{"compound": "amorphous Sb22Ge15Se50Te13", "method": "r2SCAN+rVV10", "remark": "a learned potential made the glass", "density [g/cm3]": 4.896, "Young's modulus [GPa]": 17.2, "average coordination number": 2.57, "mean bond length ⟨d⟩ [Å]": 2.566, "energy of formation ΔE_f [eV/atom]": -0.155}
{"compound": "Ti-Nb-O glass (cation ratio Ti:Nb = 60:40)", "method": "r2SCAN+rVV10", "remark": "a learned potential made the glass", "density [g/cm3]": 4.216, "Young's modulus [GPa]": 106, "mean cationic coordination number ⟨CN⟩": 5.67, "mean bond length ⟨d⟩ [Å]": 1.950, "energy of formation ΔE_f [eV/atom]": -3.09}
{"compound": "Si26.8Zr9.3B2.7O30.6N30.6 glass", "method": "r2SCAN+rVV10", "remark": "a learned potential made the glass", "density [g/cm3]": 3.438, "Young's modulus [GPa]": 135, "mean cationic coordination number ⟨CN⟩": 4.37, "mean bond length ⟨d⟩ [Å]": 1.828, "energy of formation ΔE_f [eV/atom]": -2.06}
{"compound": "Si-Ti-La-Sr-O glass (cation ratio Si:Ti:La:Sr = 50:25:16:9)", "method": "r2SCAN+rVV10", "remark": "a learned potential made the glass", "density [g/cm3]": 3.662, "Young's modulus [GPa]": 79.4, "mean cationic coordination number ⟨CN⟩": 5.16, "mean bond length ⟨d⟩ [Å]": 2.032, "energy of formation ΔE_f [eV/atom]": -3.22}
{"compound": "La-Si-Al-O glass (cation ratio La:Si:Al = 65:22:13)", "method": "a learned potential", "density [g/cm3]": 5.191, "number of atoms per unit volume [atoms/nm³]": 64.91, "mean cationic coordination number": 6.001}
{"compound": "non-crystalline cobalt-boron (67 at.% Co and 33 at.% B)", "method": "r²SCAN", "remark": "a learned potential made the glass", "density [g/cm3]": 7.944, "average coordination number": 11.8, "mean bond length ⟨d⟩ [Å]": 2.325, "energy of formation ΔE_f [eV/atom]": -0.00981}
{"compound": "amorphous Si95P5 oxide", "method": "r2SCAN+rVV10", "remark": "a learned potential made the glass", "density [g/cm3]": 2.238, "Young's modulus [GPa]": 61.7, "mean cationic coordination number ⟨CN⟩": 3.99, "mean bond length ⟨d⟩ [Å]": 1.619, "energy of formation ΔE_f [eV/atom]": -2.91}
{"compound": "non-crystalline zirconium-lanthanum-gold-copper (51 at.% Zr, 20 at.% La, 19 at.% Au and 10 at.% Cu)", "method": "r²SCAN", "remark": "a learned potential made the glass", "density [g/cm3]": 8.214, "average coordination number": 12.0, "mean bond length ⟨d⟩ [Å]": 3.222, "energy of formation ΔE_f [eV/atom]": -0.186}
{"compound": "antimony-tellurium-selenium glass (40 at.% Sb, 24 at.% Te and 36 at.% Se)", "method": "r2SCAN+rVV10", "remark": "a learned potential made the glass", "density [g/cm3]": 5.499, "Young's modulus [GPa]": 18.2, "average coordination number": 2.59, "mean bond length ⟨d⟩ [Å]": 2.750, "energy of formation ΔE_f [eV/atom]": -0.112}
{"compound": "Sn-Zn-Mg-Al-O glass (cation ratio Sn:Zn:Mg:Al = 50:22:17:11)", "method": "r2SCAN+rVV10", "remark": "a learned potential made the glass", "density [g/cm3]": 5.695, "Young's modulus [GPa]": 129, "mean cationic coordination number ⟨CN⟩": 5.31, "mean bond length ⟨d⟩ [Å]": 2.030, "energy of formation ΔE_f [eV/atom]": -2.05}
{"compound": "Sb4TeS5 glass", "method": "r2SCAN+rVV10", "remark": "a learned potential made the glass", "density [g/cm3]": 4.431, "Young's modulus [GPa]": 21.0, "average coordination number": 2.48, "mean bond length ⟨d⟩ [Å]": 2.560, "energy of formation ΔE_f [eV/atom]": -0.180}
{"compound": "silicon-tellurium glass (17 at.% Si and 83 at.% Te)", "method": "r2SCAN+rVV10", "remark": "a learned potential made the glass", "density [g/cm3]": 5.056, "Young's modulus [GPa]": 16.8, "average coordination number": 2.41, "mean bond length ⟨d⟩ [Å]": 2.661, "energy of formation ΔE_f [eV/atom]": 0.0630}
{"compound": "amorphous Zr55N23W22", "method": "r²SCAN", "remark": "a learned potential made the glass", "density [g/cm3]": 8.959, "average coordination number": 11.0, "mean bond length ⟨d⟩ [Å]": 2.915, "energy of formation ΔE_f [eV/atom]": -0.568}
{"compound": "amorphous Si49Al34Mg17 oxide", "method": "r2SCAN+rVV10", "remark": "a learned potential made the glass", "density [g/cm3]": 2.671, "Young's modulus [GPa]": 97.4, "mean cationic coordination number ⟨CN⟩": 4.26, "mean bond length ⟨d⟩ [Å]": 1.760, "energy of formation ΔE_f [eV/atom]": -3.05}
{"compound": "silicon-arsenic-selenium glass (45 at.% Si, 25 at.% As and 30 at.% Se)", "method": "r2SCAN+rVV10", "remark": "a learned potential made the glass", "density [g/cm3]": 3.552, "Young's modulus [GPa]": 40.3, "average coordination number": 3.14, "mean bond length ⟨d⟩ [Å]": 2.359, "energy of formation ΔE_f [eV/atom]": -0.103}
{"compound": "Hf-doped La2O3 glass (5 cation % Hf)", "method": "r2SCAN+rVV10", "remark": "a learned potential made the glass", "density [g/cm3]": 6.369, "Young's modulus [GPa]": 74.4, "mean cationic coordination number ⟨CN⟩": 6.33, "mean bond length ⟨d⟩ [Å]": 2.436, "energy of formation ΔE_f [eV/atom]": -3.65}
{"compound": "Mg-Al-Si-O glass (cation ratio Mg:Al:Si = 45:40.5:14.5)", "method": "a learned potential", "density [g/cm3]": 2.809, "number of atoms per unit volume [atoms/nm³]": 83.62, "mean cationic coordination number": 4.451}
{"compound": "Zn-Ge-In-O glass (cation ratio Zn:Ge:In = 55:30:15)", "method": "r2SCAN+rVV10", "remark": "a learned potential made the glass", "density [g/cm3]": 5.307, "Young's modulus [GPa]": 83.3, "mean cationic coordination number ⟨CN⟩": 4.45, "mean bond length ⟨d⟩ [Å]": 1.954, "energy of formation ΔE_f [eV/atom]": -1.68}
{"compound": "amorphous Zn68Ge26In6 oxide", "method": "r2SCAN+rVV10", "remark": "a learned potential made the glass", "density [g/cm3]": 5.233, "Young's modulus [GPa]": 78.9, "mean cationic coordination number ⟨CN⟩": 4.38, "mean bond length ⟨d⟩ [Å]": 1.951, "energy of formation ΔE_f [eV/atom]": -1.64}
{"compound": "amorphous Ga13Se55Te32", "method": "r2SCAN+rVV10", "remark": "a learned potential made the glass", "density [g/cm3]": 4.971, "Young's modulus [GPa]": 18.2, "average coordination number": 2.45, "mean bond length ⟨d⟩ [Å]": 2.528, "energy of formation ΔE_f [eV/atom]": -0.128}
{"compound": "Bi-Nb-O glass (cation ratio Bi:Nb = 50:50)", "method": "r2SCAN+rVV10", "remark": "a learned potential made the glass", "density [g/cm3]": 6.528, "Young's modulus [GPa]": 55.9, "mean cationic coordination number ⟨CN⟩": 5.71, "mean bond length ⟨d⟩ [Å]": 2.152, "energy of formation ΔE_f [eV/atom]": -2.25}
{"compound": "germanium-arsenic-sulfur glass (11.5 at.% Ge, 24 at.% As and 64.5 at.% S)", "method": "a learned potential", "density [g/cm3]": 2.700, "number of atoms per unit volume [atoms/nm³]": 34.59, "average coordination number": 2.472}
{"compound": "amorphous Co70B21P9", "method": "r²SCAN", "remark": "a learned potential made the glass", "density [g/cm3]": 7.924, "average coordination number": 11.7, "mean bond length ⟨d⟩ [Å]": 2.377, "energy of formation ΔE_f [eV/atom]": -0.0580}
{"compound": "indium-germanium-selenium glass (16 at.% In, 38 at.% Ge and 46 at.% Se)", "method": "r2SCAN+rVV10", "remark": "a learned potential made the glass", "density [g/cm3]": 5.178, "Young's modulus [GPa]": 36.1, "average coordination number": 3.28, "mean bond length ⟨d⟩ [Å]": 2.582, "energy of formation ΔE_f [eV/atom]": -0.226}
{"compound": "non-crystalline copper-lanthanum-magnesium (64 at.% Cu, 23 at.% La and 13 at.% Mg)", "method": "r²SCAN", "remark": "a learned potential made the glass", "density [g/cm3]": 6.697, "mean bond length ⟨d⟩ [Å]": 2.925, "energy of formation ΔE_f [eV/atom]": -0.0745}
{"compound": "Ba-B-Si-O glass (cation ratio Ba:B:Si = 38:31:31)", "method": "r2SCAN+rVV10", "remark": "a learned potential made the glass", "density [g/cm3]": 3.855, "Young's modulus [GPa]": 47.3, "mean cationic coordination number ⟨CN⟩": 5.11, "mean bond length ⟨d⟩ [Å]": 2.248, "energy of formation ΔE_f [eV/atom]": -3.01}
{"compound": "germanium-selenium-sulfur glass (32 at.% Ge, 63 at.% Se and 5 at.% S)", "method": "r2SCAN+rVV10", "remark": "a learned potential made the glass", "density [g/cm3]": 4.038, "Young's modulus [GPa]": 15.1, "average coordination number": 2.64, "mean bond length ⟨d⟩ [Å]": 2.369, "energy of formation ΔE_f [eV/atom]": -0.202}
{"compound": "amorphous In59Ge21Hf14Sn6 oxide", "method": "r2SCAN+rVV10", "remark": "a learned potential made the glass", "density [g/cm3]": 6.694, "Young's modulus [GPa]": 105, "mean cationic coordination number ⟨CN⟩": 5.44, "mean bond length ⟨d⟩ [Å]": 2.075, "energy of formation ΔE_f [eV/atom]": -2.06}
{"compound": "La-Ta-O glass (cation ratio La:Ta = 50:50)", "method": "r2SCAN+rVV10", "remark": "a learned potential made the glass", "density [g/cm3]": 7.261, "Young's modulus [GPa]": 88.1, "mean cationic coordination number ⟨CN⟩": 6.58, "mean bond length ⟨d⟩ [Å]": 2.272, "energy of formation ΔE_f [eV/atom]": -3.45}
{"compound": "Ti-doped La2O3 glass (20 cation % Ti)", "method": "r2SCAN+rVV10", "remark": "a learned potential made the glass", "density [g/cm3]": 5.896, "Young's modulus [GPa]": 83.2, "mean cationic coordination number ⟨CN⟩": 6.39, "mean bond length ⟨d⟩ [Å]": 2.378, "energy of formation ΔE_f [eV/atom]": -3.66}
{"compound": "non-crystalline zirconium-molybdenum-titanium-boron (50 at.% Zr, 18 at.% Mo, 11 at.% Ti and 21 at.% B)", "method": "r²SCAN", "remark": "a learned potential made the glass", "density [g/cm3]": 6.642, "mean bond length ⟨d⟩ [Å]": 2.910, "energy of formation ΔE_f [eV/atom]": -0.0880}
{"compound": "Ta-Bi-Ti-O glass (cation ratio Ta:Bi:Ti = 50:25:25)", "method": "r2SCAN+rVV10", "remark": "a learned potential made the glass", "density [g/cm3]": 7.318, "Young's modulus [GPa]": 85.2, "mean cationic coordination number ⟨CN⟩": 5.80, "mean bond length ⟨d⟩ [Å]": 2.063, "energy of formation ΔE_f [eV/atom]": -2.77}